Simulation summary

| Crystal | Symmetry | System | Method | Remark | Result | experiment |
|---|---|---|---|---|---|---|
| zinc-blende GaAs | F-43m | -1.6% biaxial strain in the (001) plane | GLLB-SC | - | electron effective mass 0.03 m_e | unstrained GaAs (F-43m): electron mass 0.067 m_e (bulk) |
| GdYTe2 | P-6m2 | - | GGA-PBEsol | - | lattice constant a 4.060 Å; lattice constant c 8.057 Å; density 7.238 g/cm³; mean distance to the nearest neighbour 3.083 Å; shortest distance from Te to its first shell of neighbours 3.075 Å; longest distance from Te to its first shell of neighbours 3.106 Å | - |
| Sr2ZrRuO6 | I4/m | +2.4% uniaxial strain along [001], other dimensions held | optB88-vdW | - | magnetic moment 0.20 μB/atom | - |
| Cu2Sb | P4/nmm | +0.75% biaxial strain in the (001) plane | PET-OMAD-S (machine-learned potential) | - | energy relative to the unstrained cell 0.659 meV/atom; mean in-plane stress, positive in tension 0.876 GPa | - |
| ScTaO4 | Cmmm | on the lattice of AlTaO4 | GGA-PBEsol | - | mean distance to the nearest neighbour 1.927 Å; mean distance from the Sc site to its 6 nearest neighbours 1.986 Å | - |
| InAl5N6 | P31m | - | MACE-MPA-0+D3(BJ) (machine-learned potential) | - | volume 11.2 Å³/atom | - |
| CoNiGeSi | Pmn21 | -1.2% biaxial strain in the (001) plane | PET-OMat-S (machine-learned potential) | - | energy relative to the unstrained cell 2.895 meV/atom; mean in-plane stress, positive in tension -3.102 GPa | - |
| Cd2ZnS3 | I-4m2 | +3% uniaxial strain along [100], other dimensions held | HSE06@PBE | - | theoretical smallest direct gap 2.106 eV | - |
| ordered Mg0.5Zn0.5O | P3m1 | -1.5% biaxial strain in the (0001) plane | GGA-PBE | - | strain normal to the (0001) plane 1.474 % | - |
| Hf5N5O2 | C2/m | - | MACE-MPA-0 (machine-learned potential) | - | volume 11.6 Å³/atom | - |
| cubic BaTiO3 | Pm-3m | - | PBE0 | - | theoretical band gap 3.92 eV | band gap 3.41 eV (thermal gap from high-temperature equilibrium conductivity (above 600 C), conductivity minimum vs PO2) |
| K2PdC2 | P-3m1 | -1.5% biaxial strain in the (10-10) plane | GGA-PBE | doubtful | hole mass (harmonic mean over directions) 0.698 m_e | - |